Formula & Case & Theory & Remark & Result \\
\hline
gas-phase DEA reaction CHClBrI + e⁻ → CHBrI⁻ + Cl & - & ωB97M-V//ωB97X-D3(BJ) & not checked against measurements & thermochemical threshold energy at 0 K 1.38 eV \\
sublimation Ti2(OiPr)6Cl2(s) → Ti2(OiPr)6Cl2(g) & crystal type: molecular, space group: P43212, formula units per primitive cell: 4 & rev-vdW-DF2 & this method missed its lab check on differences between like compounds; this functional's sublimation energies depend on the pseudopotentials & static sublimation energy (no vibrations) 138.4 kJ/mol; sublimation enthalpy at 298 K 135.4 kJ/mol; energy to separate the crystal into unrelaxed molecules 145.3 kJ/mol; energy change of a free molecule on relaxing from its shape in the crystal -6.9 kJ/mol \\